Calculated properties

## Zr on W's site in amorphous W39Si23N38, mean over sites
PBEsol on r²SCAN geometries results
remark: not checked against measurements; a learned potential made the glass
energy of substitution with Zr and W chemical potentials taken from the bulk elements: -1.87 eV

## Zr substituting for one Si atom at a depth of 2.6 Å in Si/Ti-terminated Ti<sub>5</sub>Si<sub>3</sub>(0001)
r²SCAN+rVV10 on rescaled rev-vdW-DF2 geometries results
remark: the same calculation in rev-vdW-DF2 missed its lab check on pure metals; the slab may have a lower magnetic state
E<sub>f</sub>(Zr_Si) with respect to solid Zr and Si: 3.83 eV
ΔE<sub>seg</sub> (this site minus the equivalent site at 5.1 Å depth): -0.34 eV

## Al-terminated NiAl(100) with one Al atom in the surface plane replaced by Mg
rev-vdW-DF2 results
remark: this method missed its lab check on pure metals; the clean slab may be magnetic
E<sub>f</sub>(Mg_Al) with respect to solid Mg and Al: -0.31 eV

## one ruthenium atom incorporated substitutionally on the titanium sublattice 1.0 Å beneath the C49-TiSi<sub>2</sub>(021) surface terminated by silicon, a shortest, c intermediate, b longest axis
r²SCAN+rVV10 on rescaled rev-vdW-DF2 geometries results
remark: the same calculation in rev-vdW-DF2 missed its lab check on pure metals; the real surface would probably be partly covered by its own adatoms
E<sub>f</sub>(Ru_Ti) with respect to solid Ru and Ti: 0.45 eV
ΔE<sub>seg</sub> (this site minus the equivalent site at 4.5 Å depth): -1.42 eV

## Li substituted at the W position in non-crystalline W<sub>64</sub>B<sub>20</sub>N<sub>16</sub>, mean value over the sites sampled
PBEsol on r²SCAN geometries results
remark: not checked against measurements; a learned potential made the glass
energy of substitution with Li and W chemical potentials taken from the bulk elements: 0.57 eV

## Zr in place of one Si atom 2.1 Å below the Sc-terminated ScSi(010) surface, axes c < a < b, Zr relaxes off the site
BEEF-vdW on rescaled rev-vdW-DF2 geometries results
remark: the same calculation in rev-vdW-DF2 missed its lab check on pure metals; a host atom moved far off its site
E<sub>f</sub>(Zr_Si) with respect to solid Zr and Si: 2.98 eV

## Ir substituting for one Si atom at a depth of 5.0 Å in Si/Ti-terminated TiSi(210), axes labelled so that b < c < a
RPBE on rescaled rev-vdW-DF2 geometries results
remark: the same calculation in rev-vdW-DF2 missed its lab check on pure metals
E<sub>f</sub>(Ir_Si) with respect to solid Ir and Si: 0.63 eV

## Sc in place of one Ni atom in the top plane of the ferromagnetic Ni(111) surface
rev-vdW-DF2 results
remark: this method missed its lab check on pure metals
formation energy of substitutional Sc on the Ni site, referenced to solid Sc and ferromagnetic solid Ni: -1.93 eV
ΔE<sub>seg</sub> (this site minus the equivalent site at 4.0 Å depth): -0.89 eV

## single rhodium solute atom on a substitutional site 3.6 Å below the (100) surface of copper
BEEF-vdW on rescaled rev-vdW-DF2 geometries results
remark: the same calculation in rev-vdW-DF2 missed its lab check on pure metals
E<sub>f</sub>(Rh_Cu) with respect to solid Rh and Cu: -0.07 eV
ΔE<sub>seg</sub> (this site minus the equivalent site at 5.4 Å depth): 0.01 eV

## H_Mo in MoSi<sub>2</sub>(10-11) (hexagonal, Si termination, site depth 1.7 Å), side-of-vacancy site for H, vacancy formation energy included
RPBE on rescaled rev-vdW-DF2 geometries results
remark: the same calculation in rev-vdW-DF2 missed its lab check on pure metals; metastable, as the impurity lies lower away from the site
substitution energy of H for Mo, H from gaseous ½ H<sub>2</sub>, Mo returned to solid Mo: 2.54 eV
ΔE<sub>seg</sub> (this site minus the equivalent site at 4.6 Å depth): -1.00 eV

## Pd in place of one Si atom in the top plane of the Si-terminated MnP-type RhSi(011) surface, axes b < a < c
RPBE on rescaled rev-vdW-DF2 geometries results
remark: the same calculation in rev-vdW-DF2 missed its lab check on pure metals
E<sub>f</sub>(Pd_Si) with respect to solid Pd and Si: 1.61 eV
ΔE<sub>seg</sub> (this site minus the equivalent site at 4.2 Å depth): -1.32 eV

## Zr substituted at the Ru position in non-crystalline Ru<sub>70</sub>Ta<sub>30</sub>, mean value over the sites sampled
r2SCAN meta-GGA results
remark: not checked against measurements; a learned potential made the glass
energy of substitution with Zr and Ru chemical potentials taken from the bulk elements: 0.07 eV